Simulation summary

According to DD-PBE0, the N dopant at the O site of amorphous In-Ga-O with cation ratio In:Ga = 1:1 (O site originally coordinated by Ga (1.81 Å) and two In (2.05, 2.21 Å), EF at the CBM, referenced to ½N2 and ½O2) (remark: a learned potential made the glass; not checked against measurements, and a related check on crystals missed; a single hole may be bound too weakly; one site in one model) has an E_f (q = 0) of 4.85 eV. At the r²SCAN+rVV10//rev-vdW-DF2 level, Al/Ir-terminated IrAl(110) with adsorbed CH (remark: the same calculation in rev-vdW-DF2 missed its lab check) shows an energy of formation from CH4(g) and H2(g) of 1.51 eV. According to optB88-vdW//rev-vdW-DF2, CH2CHC* on Si-terminated HfSi(210) (cell axes b < c < a) (remark: the same calculation in rev-vdW-DF2 missed its lab check) has an energy of formation from CH4(g) and H2(g) of 2.80 eV. According to RPBE//rev-vdW-DF2, SiH3SiH2 on the Co/Si-terminated CoSi(100) surface at an initial Si adatom coverage of 12.8 nm⁻² (supercell area of 1.17 nm²) (remark: the same calculation in rev-vdW-DF2 missed its lab check on clean surfaces) has an energy of formation from SiH4(g) and H2(g) of -0.07 eV and an adsorption energy difference from the bare surface (positive if weaker) of 1.44 eV. According to HISS, F on O's site in amorphous In-Zn oxide (In:Zn = 1:5) (at an O site originally bonded to Zn at 2.00 Å, Zn at 2.11 Å, In at 2.15 Å, In at 2.21 Å, Fermi level at the conduction band minimum, against ½F2 and ½O2) (remark: a learned potential made the glass; not checked against measurements; one site in one model) has an E_f (q = +1) of -1.25 eV and an E_f (q = -1) of -0.18 eV. According to RPBE//rev-vdW-DF2, CH adsorbed on the Rh(111) surface precovered with 2.0 × 10^14 CN/cm² (supercell area of 1.01 nm²) (remark: the same calculation in rev-vdW-DF2 missed its lab check on clean surfaces) has an energy of formation from CH4(g) and H2(g) of 1.03 eV and an adsorption energy difference from the bare surface (positive if weaker) of 0.01 eV. At the HISS level, oxygen vacancy near the Al2O3/Al0.25Ga0.75N(0001) interface (2.7 Å deep in a-Al2O3 on Ga-face Al0.25Ga0.75N (0001), interface 1, 4 Al neighbours, Fermi level at the Al0.25Ga0.75N valence-band maximum, chemical potential from the O2 molecule) (remark: one site in one model; not checked against measurements) shows an E_f (q = +1) of 3.01 eV. According to optB88-vdW//rev-vdW-DF2, CH2C(O)CHC adsorbed on Mo(110) (remark: the same calculation in rev-vdW-DF2 missed its lab check) has a formation energy relative to CH4(g), H2O(g) and H2(g) of 2.46 eV. At the r2SCAN meta-GGA level, molecular O2 at an interstitial site in a-In-Ga-O (In:Ga atomic ratio 2:1) (void-adjacent site where it sits as triplet O2 in charge state 0, neither O bonded to a metal, EF at the CBM, relative to O2 gas) (remark: a learned potential made the glass; not checked against measurements, and a related check on crystals missed; without dispersion; one site in one model; in a larger cell the conduction band may take its electrons) shows an E_f (q = -2) of 0.74 eV. According to HISS, an O vacancy near the interface of amorphous Al2O3 on amorphous InGaZnO4 (0.6 Å into the amorphous Al2O3 from interface 1, at a site bonded to 3 Al, Fermi level at the VBM of amorphous InGaZnO4, against O2 molecules) (remark: one site in one model; not converged with the cell's size; a lower structure may be missing; not checked against measurements) has an E_f (q = +2) of -3.08 eV. At the rev-vdW-DF2 level, C atom adsorbed on Ru(0001) at an I precoverage of 5.9 nm⁻² (supercell area of 1.02 nm²) (remark: this method missed its lab check on clean surfaces) shows an energy of formation from CH4(g) and H2(g) of 1.78 eV and an adsorption energy difference from the bare surface (positive if weaker) of 0.67 eV. According to RPBE//rev-vdW-DF2, adsorbed C2 on Cu(111) (remark: the same calculation in rev-vdW-DF2 missed its lab check) has an energy of formation from CH4(g) and H2(g) of 5.26 eV. At the r²SCAN+rVV10//rev-vdW-DF2 level, Al/Co-terminated CoAl(110) with adsorbed AlHCl (remark: the same calculation in rev-vdW-DF2 missed its lab check; the slab's lower magnetic state isn't used) shows a formation energy using bulk aluminum and the gas-phase HCl molecule as references of -3.49 eV. At the HSE06 hybrid DFT level, the H interstitial at SiO2/polar Al0.25Ga0.75N interfaces (4.8 Å into the Al0.25Ga0.75N from interface 2, the N face, (000-1), of Al0.25Ga0.75N against SiO2, bonded to 1 N at charge +1, bonded to 2 Al + 1 Ga at charge -1, Fermi level at the VBM of Al0.25Ga0.75N, against H2 molecules) (remark: one site in one model; not checked against measurements) shows an E_f (q = +1) of -1.08 eV, an E_f (q = 0) of 2.93 eV and an E_f (q = -1) of 4.82 eV. At the rev-vdW-DF2 level, SiH2N(C(CH3)(NCH(CH3)2))(CH(CH3)2) adsorbed on the (110) surface of CoSi2 terminated by both Co and Si (remark: this method missed its lab check) shows a reaction energy of formation from gaseous CH4, NH3, SiH4 and H2 of 4.52 eV. According to HISS, Si occupying one C site near the interface between (11-20)-oriented 4H-SiC and its SiO2 overlayer (6.8 Å into the 4H-SiC from interface 2, at a site bonded to 4 Si, Fermi level at the VBM of 4H-SiC, against Si and graphite) (remark: one site in one model; not checked against measurements) has an E_f (q = +2) of 3.92 eV, an E_f (q = +1) of 3.84 eV and an E_f (q = 0) of 4.26 eV. At the HSE06 hybrid DFT level, oxygen vacancy (V_O) in amorphous indium gallium zinc oxide with In:Ga:Zn = 2:3:1 (average of 3 sites, O surrounded by 2 In + 1 Ga, Fermi level set to the CBM, referenced to ½O2) (remark: a learned potential made the glass; not checked against measurements; some of its traps are shallow in r2SCAN, and may ionise in a larger cell) shows an E_f (q = 0) of 2.98 eV. According to r²SCAN+rVV10//rev-vdW-DF2, COOH on MnP-type RhSi(011), Si-terminated, in the b < a < c axis setting (remark: the same calculation in rev-vdW-DF2 missed its lab check) has a formation energy relative to H2O(g), CH4(g) and H2(g) of 1.23 eV. At the r²SCAN+rVV10//rev-vdW-DF2 level, cyclo[CCCHCHCH] adsorbed on Al-terminated RuAl(100) precovered with 5.6 Cl per nm² (supercell area of 1.07 nm²) (remark: the same calculation in rev-vdW-DF2 missed its lab check on clean surfaces; the layer rearranges into a higher form than its reference, and a lower one may exist; the search may have missed a lower arrangement of the layer) shows an energy of formation from CH4(g) and H2(g) of 6.76 eV and an adsorption energy difference from the bare surface (positive if weaker) of 0.40 eV. At the r2SCAN meta-GGA level, an O2 molecule at an interstitial site in amorphous InGaZnO with an In:Ga:Zn ratio of 1:3:2 (at a site beside a void where it rests at charge 0 as a triplet O2 molecule, with O bonded to In at 2.39 Å, and O bonded to Zn at 2.41 Å, Fermi level at the conduction band minimum, against O2 gas) (remark: a learned potential made the glass; not checked against measurements, and a related check on crystals missed; without dispersion; one site in one model) shows an E_f (q = 0) of 1.14 eV, an E_f (q = -1) of 0.25 eV and an E_f (q = -2) of -0.45 eV. At the r²SCAN+rVV10//rev-vdW-DF2 level, CH2CCH adsorbed on W(110) (remark: the same calculation in rev-vdW-DF2 missed its lab check) shows an energy of formation from CH4(g) and H2(g) of 1.33 eV. According to RPBE//rev-vdW-DF2, Al/Rh-terminated RhAl(110) with adsorbed RhCl (remark: the same calculation in rev-vdW-DF2 missed its lab check) has a formation energy, ΔE_form, using solid Rh, HCl gas and H2 gas as references of 0.03 eV. At the HISS level, self-trapped holes (a peroxide at charge +2) in amorphous In-Ga-Zn oxide (In:Ga:Zn = 4:2:3) (on atoms within a few Å of an O site at the top of the valence band, originally bonded to Ga at 1.83 Å, Zn at 1.89 Å, Zn at 1.92 Å, Fermi level at the conduction band minimum, against the perfect film) (remark: a learned potential made the glass; not checked against measurements, and a related check on crystals missed; a single hole may be bound too weakly; one site in one model) shows an E_f (q = +1) of 2.47 eV. According to r2SCAN meta-GGA, a molecule of N2 occupying an interstice of an amorphous InGaZnO4 network quenched at 270 kelvin per picosecond (relative to N2 gas with EF at the conduction band minimum, for a void-adjacent site whose q = 0 configuration is N2 bound end-on to In at 2.49 Å, distal N not metal-bound) (remark: a learned potential made the glass; not checked against measurements; without dispersion; one site in one model) has an E_f (q = 0) of 0.77 eV. At the optB88-vdW//rev-vdW-DF2 level, Al/Sc-terminated Al3Sc(111) with adsorbed CH3NCH (remark: the same calculation in rev-vdW-DF2 missed its lab check) shows a formation energy relative to CH4(g), NH3(g) and H2(g) of 1.50 eV. At the optB88-vdW//rev-vdW-DF2 level, Al(CH3)2Cp adsorbed on Al/Ni-terminated NiAl(110) (remark: the same calculation in rev-vdW-DF2 missed its lab check) shows a formation energy (against Al(CH3)2Cp(g)) of -1.11 eV and a formation energy, ΔE_form, using solid Al, CH4 gas and H2 gas as references of 5.73 eV. According to rev-vdW-DF2, IrCl/IrSi(011), Si-terminated, axes b < a < c (remark: this method missed its lab check) has a formation energy, ΔE_form, using solid Ir, HCl gas and H2 gas as references of -0.22 eV. According to DD-PBE0, oxygen interstitial (O_i) in amorphous In-Zn oxide with In:Zn = 5:1 (where, in charge state 0, a peroxide bond joins an O with 2.16 and 2.24 Å bonds to In and an O with 2.16 and 2.28 Å bonds to In, EF at the conduction band bottom, referenced to half the energy of O2) (remark: a learned potential made the glass; not checked against measurements, and a related check on crystals missed; one site in one model; includes a lasting rearrangement of the glass) has an E_f (q = -2) of -0.64 eV. At the r²SCAN+rVV10//rev-vdW-DF2 level, Ti(N(CH3)2)Cl adsorbed on Al-terminated γ-TiAl(110) (remark: the same calculation in rev-vdW-DF2 missed its lab check; the energy of spin polarization is rev-vdW-DF2's; the slab's lower magnetic state isn't used) shows an E_form (ref. Ti(s), CH4(g), NH3(g), HCl(g), H2(g)) of -1.38 eV. At the rev-vdW-DF2 level, CH3CH2CHC adsorbed on Si-terminated NbSi2(10-12) (remark: this method missed its lab check) shows an energy of formation from CH4(g) and H2(g) of 2.81 eV. At the RPBE//rev-vdW-DF2 level, the Al[CH3CH(CH2)CH3]3Cl adsorbate on the Al-terminated Al3Ti(110) slab (remark: the same calculation in rev-vdW-DF2 missed its lab check) shows a ΔE_form (ref. Al(s), CH4(g), HCl(g), H2(g)) of 8.80 eV. At the HSE06 (relaxed in HSE06) level, a N2 molecule at an interstitial site in amorphous InGaZnO with an In:Ga:Zn ratio of 2:1:1 (at a site beside a void where it rests at charge 0 as an N2 molecule, with N bonded to In at 2.53 Å, and N bonded to Zn at 2.36 Å, In at 2.61 Å, Fermi level at the conduction band minimum, against N2 gas) (remark: a learned potential made the glass; not checked against measurements; without dispersion; one site in one model) shows an E_f (q = 0) of 1.62 eV.